First-principles data

elementary step PFO* + * → PO* + F* on Rh(100); harmonic transition-state theory on rev-vdW-DF2 (remark: this method missed its lab check on barriers); log₁₀ of the forward rate constant k$_f$ (s⁻¹) at 200 °C: 2.4; log₁₀ of the forward rate constant k$_f$ (s⁻¹) at 300 °C: 4.4; log₁₀ of the forward rate constant k$_f$ (s⁻¹) at 400 °C: 5.7; log10 of the reverse reaction rate per site in s⁻¹ at unit coverages and 300 °C: 4.0
elementary step C$_2$H$_5$* + * → C$_2$H$_4$* + H* on Ir(100); harmonic transition-state theory on rev-vdW-DF2 (remark: this method missed its lab check on barriers); log₁₀ of the forward rate constant k$_f$ (s⁻¹) at 200 °C: 10.7; log₁₀ of the forward rate constant k$_f$ (s⁻¹) at 300 °C: 10.9; log₁₀ of the forward rate constant k$_f$ (s⁻¹) at 400 °C: 11.1; log10 of the reverse reaction rate per site in s⁻¹ at unit coverages and 300 °C: 5.5
reaction MoCp2* → Mo(cyclo[CCHCHCHCH])(Cp)* + H* on Si-terminated hexagonal MoSi2(10-11); harmonic transition-state theory on optB88-vdW//rev-vdW-DF2 (remark: the same calculation in rev-vdW-DF2 missed its lab check on barriers; the surface itself rearranges; a lower path, on which other bonds change too, may exist; a much lower path may exist); log₁₀ of the forward rate constant k$_f$ (s⁻¹) at 200 °C: -0.9; log₁₀ of the forward rate constant k$_f$ (s⁻¹) at 300 °C: 1.8; log₁₀ of the forward rate constant k$_f$ (s⁻¹) at 400 °C: 3.8
reaction Ru(dmbd)(CO)3* → Ru(dmbd)(CO)2* + CO* on Ru(0001) precovered with 7.5 CO per nm², 1.59 nm² cell, dmbd: 2,3-dimethylbutadiene; harmonic transition-state theory on r2SCAN+rVV10//rev-vdW-DF2 (remark: the same calculation in rev-vdW-DF2 missed its lab check on clean surfaces' barriers; may be too fast, as any rise to the separated fragments isn't counted); log₁₀ of the forward rate constant k$_f$ (s⁻¹) at 200 °C: 10.9; log₁₀ of the forward rate constant k$_f$ (s⁻¹) at 300 °C: 11.3; log₁₀ of the forward rate constant k$_f$ (s⁻¹) at 400 °C: 11.6; common logarithm of the reaction probability per surface collision from the gas phase at 300 °C, layer blocking not included: 0.0
the reaction Al(CH3)2* + NiCl2* → Al(CH3)2Cl* + NiCl* on Ni(111); harmonic transition-state theory on RPBE//rev-vdW-DF2 (remark: only an estimate, as no saddle converged); lg(k$_f$/s⁻¹) at 200 °C, site-normalised, unit coverages: 6.9; lg(k$_f$/s⁻¹) at 300 °C, site-normalised, unit coverages: 7.8; lg(k$_f$/s⁻¹) at 400 °C, site-normalised, unit coverages: 8.5
the reaction CH2C(C)C(C)CH2* → 2 CH2CC* on Al/Ru-terminated RuAl(110); harmonic transition-state theory on optB88-vdW//rev-vdW-DF2 (remark: the same calculation in rev-vdW-DF2 missed its lab check on barriers); log₁₀ of the forward rate constant k$_f$ (s⁻¹) at 200 °C: 4.3; log₁₀ of the forward rate constant k$_f$ (s⁻¹) at 300 °C: 6.0; log₁₀ of the forward rate constant k$_f$ (s⁻¹) at 400 °C: 7.2; log10 of the reverse reaction rate per site in s⁻¹ at unit coverages and 300 °C: 8.3
the reaction Al(iPr-amd)(CH3)* → Al(CH3)* + iPr-amd* on Al/Cu-terminated θ-CuAl2(101), iPr-amd: N,N'-diisopropylacetamidinate; harmonic transition-state theory on RPBE//rev-vdW-DF2 (remark: the surface itself rearranges); log₁₀ of the forward rate constant k$_f$ (s⁻¹) at 200 °C: -3.5; log₁₀ of the forward rate constant k$_f$ (s⁻¹) at 300 °C: -0.8; log₁₀ of the forward rate constant k$_f$ (s⁻¹) at 400 °C: 1.1; log10 of the reverse reaction rate per site in s⁻¹ at unit coverages and 300 °C: 0.5
reaction Ni(CH2CHCH2)(Cp)* → Ni(CH2CHCH2)* + (Cp)* on Al/Ni-terminated NiAl(110) precovered with 3.0 (Cp) per nm², in-plane cell area 1.64 nm²; harmonic transition-state theory on RPBE//rev-vdW-DF2 (remark: the barrier may be too high, as the path starts above the reactants' lowest state; DFT didn't follow the whole path; may be too fast, as any rise to the separated fragments isn't counted; the reactant is unbound in this method, so this means little); log₁₀ of the forward rate constant k$_f$ (s⁻¹) at 200 °C: -21.0; log₁₀ of the forward rate constant k$_f$ (s⁻¹) at 300 °C: -15.2; log₁₀ of the forward rate constant k$_f$ (s⁻¹) at 400 °C: -11.1
reaction Al(N(CH3)2)(hfac)* → Al(hfac)* + N(CH3)2* on Al/Cu-terminated η2-CuAl(001) (axes b < c < a), hfac: hexafluoroacetylacetonate; harmonic transition-state theory on rev-vdW-DF2 (remark: this method missed its lab check on barriers; the saddle has no imaginary mode on a rigid slab); log₁₀ of the forward rate constant k$_f$ (s⁻¹) at 200 °C: 1.9; log₁₀ of the forward rate constant k$_f$ (s⁻¹) at 300 °C: 3.9; log₁₀ of the forward rate constant k$_f$ (s⁻¹) at 400 °C: 5.4; log10 of the reverse reaction rate per site in s⁻¹ at unit coverages and 300 °C: 8.7
reaction MoH2Cp2* + H* → MoHCp2* + H2* on Si-terminated Mo5Si3(110); harmonic transition-state theory on r2SCAN+rVV10//rev-vdW-DF2 (remark: the same calculation in rev-vdW-DF2 missed its lab check on barriers; a lower path, on which other bonds change too, may exist); lg(k$_f$/s⁻¹) at 200 °C, site-normalised, unit coverages: -6.0; lg(k$_f$/s⁻¹) at 300 °C, site-normalised, unit coverages: -2.6; lg(k$_f$/s⁻¹) at 400 °C, site-normalised, unit coverages: -0.2; log10 of the reverse reaction rate per site in s⁻¹ at unit coverages and 300 °C: -3.9
CH$_3$C(CH)NH$_2$(ads) → CH$_3$C(C)NH$_2$(ads) + H(ads) on CoSi$_2$(110) with mixed Co/Si termination; harmonic transition-state theory on RPBE//rev-vdW-DF2; log₁₀ of the forward rate constant k$_f$ (s⁻¹) at 200 °C: 4.5; log₁₀ of the forward rate constant k$_f$ (s⁻¹) at 300 °C: 6.4; log₁₀ of the forward rate constant k$_f$ (s⁻¹) at 400 °C: 7.8; log10 of the reverse reaction rate per site in s⁻¹ at unit coverages and 300 °C: 5.9
*MoOCl$_3$ → *MoOCl$_2$ + *Cl on Mo(110) predosed with hydrogen to 10.7 atoms nm⁻², in-plane cell area 1.12 nm²; harmonic transition-state theory on rev-vdW-DF2 (remark: this method missed its lab check on clean surfaces' barriers; it may split as it lands; the barrier may be too low, as DFT didn't follow the whole path; may be too fast, as any rise to the separated fragments isn't counted); log₁₀ of the forward rate constant k$_f$ (s⁻¹) at 200 °C: 10.0; log₁₀ of the forward rate constant k$_f$ (s⁻¹) at 300 °C: 10.6; log₁₀ of the forward rate constant k$_f$ (s⁻¹) at 400 °C: 10.9